Zn2SSe [P3m1], P3m1 order with 12% unlike pairs; PET-OMat-S (machine-learned potential); ΔE relative to the P3m1 ordered structure (38% unlike pairs) -0.504 meV atom⁻¹
GaAlP₂ [P3m1, No. 156], P3m1-ordered, unlike-pair fraction 25%; DFT (r2SCAN); ΔE relative to the P3m1 ordered structure (38% unlike pairs) -0.515 meV atom⁻¹
CdHgTe₂ [P3m1, No. 156], P3m1-ordered, unlike-pair fraction 12%; DFT (PBE); ΔE relative to the P3m1 ordered structure (38% unlike pairs) -1.436 meV atom⁻¹